PBEsol gives the Nb-Ni compound Nb5Ni2 (I4/mmm, No. 139) (on the lattice of Nb5Pd2) a density of electronic states g(E) within roughly 0.2 eV on either side of the Fermi level of 1.101 states/eV per atom.

WC predicts that the Li-In compound Li3In (I4/mmm, No. 139) has a density of electronic states g(E) within roughly 0.2 eV on either side of the Fermi level of 0.405 states/eV per atom and an average Fermi velocity of 8.348 10⁵ m/s.